DFT results

alpha-calcium fluoride, complex formed by a F interstitial and the H interstitial, charge 0, C3v symmetry, local vibrational mode: the 4th highest of 4, mostly of atoms other than the defect's H and F by r2SCAN (remark: may lie within the host's longitudinal optical band) -> share of the mode's kinetic energy on an F 2.47 Å from the defect's F, the highest in share of 4 such 0.10, fraction of the mode's kinetic energy on one F atom 2.40 Å from the defect F atom 0.08, mode kinetic-energy share on an F at 2.47 Å from the defect F, the 2nd greatest among 4 such sites 0.08, share of the mode's kinetic energy on an F 2.47 Å from the defect's F, the 3rd highest in share of 4 such 0.07, share of the mode's kinetic energy (on an F 2.47 Å from the defect's F, the 4th highest in share of 4 such) 0.06, fraction of the mode's kinetic energy on a Ca atom 2.43 Å from the defect's H atom 0.03
otherwise clean GaN(10-10) surface, reaction H2O(g) + Cl* → OH* + HCl(g) (exchange with a surface group; the molecule's H atom bonds to the surface group's Cl atom, and the rest of the molecule stays on the surface) at a surface Ga atom, neighbouring N site occupied by H, cell area 1.32 nm² by ωB97M-V//r2SCAN+rVV10 (remark: not checked against measurements) -> E_ads before reaction (negative = bound) -1.65 eV, ΔE_rxn from the separated reactants to the separated products 1.08 eV
aqueous conversion of [Co(C6H4O7)(H2O)3]⁻ (octahedral, singlet, ligand bound by 1 alcohol O and 2 carboxyl O) to [Co(C6H5O7)(OH)(H2O)2]⁻ (octahedral, singlet, ligand bound by 1 alcohol O and 2 carboxyl O, protonated at carboxyl O), balanced by liquid water; ligand, in any protonation state: citrate by r2SCAN-D4/SMD//B3LYP-D4 with no outer waters (remark: not checked against measurements) -> standard Gibbs free energy change at 25 °C 1.7 kJ mol⁻¹
bare W(110) substrate, ordered monolayer of the sulfonic acid C18H38O3S (R-SO3H → RSO3* + ½ H2, R = octadecyl), molecular coverage 4.04 nm⁻², 2 per periodic cell by rev-vdW-DF2 (remark: this kind of calculation missed its lab check; such changes were mostly too negative; its size may be too small, as electrons may leak into the layer) -> work function shift relative to the uncoated surface -3.32 eV
initially bare Ru(0001), then modified (added O: 4.0 per nm²), recoil ejection of Ru from the surface, kick along the outward normal to the Ru atom, which has 9 Ru-Ru and 1 Ru-O bonds to the surface and lies 1.13 Å below the highest atom, 0.76 nm² cell at 0 K, one trajectory after a recoil of 9.804 eV by r2SCAN molecular dynamics -> normal component of the Ru kinetic energy after 13.74 fs 8.20 eV, normal component of the Ru kinetic energy after 25.51 fs 6.88 eV, normal component of the Ru kinetic energy after 40.89 fs 5.63 eV, normal component of the Ru kinetic energy after 58.16 fs 4.16 eV, normal component of the Ru kinetic energy after 76.16 fs 3.01 eV, normal component of the Ru kinetic energy after 97.16 fs 2.07 eV
isolated Mn atom on a single MoSe2 layer by transition-state theory on HSE06//r2SCAN+rVV10 with r2SCAN+rVV10's prefactor (remark: the same calculation in r2SCAN+rVV10 missed its lab check on barriers; only a scale, as the barrier is under 3 kT) -> adatom hop rate per path along the easy diffusion direction at 400 °C 2.4e+11 s⁻¹
second transition state in the aqueous cleavage of the Zn-O bond of Zn(OH)(H2O)2-OIn(OH)2(H2O) (a cluster model of an oxide of In, Ga, Zn or Sn, such as IGZO or ITO) by HF2⁻, 3 further explicit waters, etchant at 1 mol/L, a path on which the metal first binds the new group; at this point: Zn-O breaks by B3LYP-D4/C-PCM -> zinc–oxygen separation along the bond to the leaving group 2.732 Å, magnitude of the imaginary vibrational frequency 90 cm^-1
amorphous InZnO_x (In/Zn = 1/5), O atom (bonded to 4 Zn; 3.89 Å from the defect) at an O vacancy (charge 0; the missing O was bonded to 2 In and 2 Zn; nearest metals Zn at 1.7 Å, In at 1.9 Å, In at 2.3 Å, Zn at 2.3 Å and Zn at 2.9 Å) by LAK on r2SCAN geometries (remark: such values missed their lab check; a learned potential made the glass; it may ionize in a larger cell) -> ¹⁷O NMR quadrupolar coupling parameter C_Q -1.96 MHz
hydroxyl-terminated alpha-Al2O3(0001) with 5.1 terminal and 5.1 bridging OH groups per square nanometer, Br atom (bonded to Al of the surface; accepting an H bond from O) of reacted HBr (split into Br (on Al) and H (on O)), surface coverage 0.73 nm⁻² by HSE06 ΔSCF on r2SCAN+rVV10 geometries (remark: its lab check passed, but had no case like this; other products may be lower) -> Br 3d5/2 binding energy (referenced to the vacuum level of the adsorbate-free surface, calibrated to one measured line) 74.67 eV
the sublimation 1/2 Al2(C9H14N2)2(Me)2(s) → AlC10H17N2(g) (C9H14N2 has SMILES CC(C)(C)[N-]Cc1ccc[n-]1), molecular crystal, space group P21/c, 4 formula units per primitive cell by PBE0-D4//rev-vdW-DF2 (remark: the same calculation in rev-vdW-DF2 missed its lab check on differences between like compounds) -> sublimation energy excluding zero-point and thermal contributions 194.8 kJ mol⁻¹, approximate solid-to-gas enthalpy change at 298 K (static energy change − 2RT) 189.8 kJ mol⁻¹
Si(100)-(2×1), with one H on each dimer atom, reaction Si-H* + SiH3(NSi2H6) → Si-NSi2H6* + SiH4 (ligand's swap with surface hydrogen), 1.18 nm² cell by transition-state theory on r2SCAN+rVV10 (remark: not checked against measurements) -> base-10 logarithm of the forward reaction rate constant (s⁻¹) from the adsorbed complex at 300 °C -3.9, base-10 logarithm of the forward reaction rate constant (s⁻¹) from the adsorbed complex at 400 °C -1.7
a-LaAlO3, reaction Al-O + H2 → Al-H + H-O of one molecule with one Al-O bond, one representative site: d(Al–O) = 1.78 Å, attacked Al neighbors 4 O, leaving O neighbors 2 Al + 1 La, ∠Al–O–X = 114°, 122° from this bond by PBE0-D3(BJ) on r2SCAN+rVV10 geometries (remark: the same calculation in r2SCAN+rVV10 missed its lab check on reaction energies; a learned potential made the glass; other bonds change too; the search is unsure in glasses with a metal) -> ΔrE relative to the infinitely separated molecule and glass, negative if exoergic 1.44 eV
CuI(ads) → Cu(ads) + I(ads) on Al-terminated θ-CuAl2(001) with 6.8 co-adsorbed CH3 per nm² present beforehand, cell cross-section 1.46 nm^2 by optB88-vdW//rev-vdW-DF2 (remark: the same calculation in rev-vdW-DF2 missed its lab check on clean surfaces' barriers; the surface itself rearranges; the layer rearranges into a higher form than its reference, and a lower one may exist; no saddle, as the path falls straight to the products) -> energy of the highest point on the proposed path relative to the adsorbed reactant 0.19 eV, energy of the highest point on the proposed path relative to the gas-phase reactant -2.67 eV
OH/H-terminated Ge(100)-(2×1) (one of each per dimer, all OH on the same side of the dimer row), N atom (in C4H13N2Si; bonded to 2 C and Si; accepting an H bond from O) of the adsorbed product of the step O-H* + SiH(NMe2)3 → O-SiH(NMe2)2* + HNMe2, surface coverage 0.78 nm⁻² by PBEsol ΔSCF on r2SCAN+rVV10 geometries (remark: not checked against measurements; the product may have lower forms) -> N 1s core-level shift relative to N bonded to 2 C and Si in gas-phase SiH(NMe2)3 -0.28 eV
an O vacancy near the interface of Al2O3 on Al0.25Ga0.75N(0001), 0.8 Å into the amorphous Al2O3 from interface 1, the Ga face, (0001), of Al0.25Ga0.75N against Al2O3, at a site bonded to 2 Al + 1 Ga by r2SCAN (remark: one site in one model; a metastable level in HSE06; the same calculation in HSE06 missed its lab check) -> (+1/0) charge transition level above the VBM of Al0.25Ga0.75N 1.53 eV
rutile SnO2 (space group P42/mnm), Ir on Sn's site, net spin 2 μB at charge +1 and 1 μB at charge 0 by DD-r2SCAN (remark: such values missed their lab check) -> structural relaxation energy of the q = +1 state from the atomic positions of the q = 0 state 0.71 eV, Huang–Rhys factor S for relaxation in charge state +1 from the geometry of charge state 0 12, accepting-mode phonon energy ħΩ for charge state +1, along the +1/0 configuration coordinate 53 meV, structural relaxation energy of the q = 0 state from the atomic positions of the q = +1 state 0.72 eV, Huang–Rhys factor S for relaxation in charge state 0 from the geometry of charge state +1 12, accepting-mode phonon energy ħΩ for charge state 0, along the +1/0 configuration coordinate 53 meV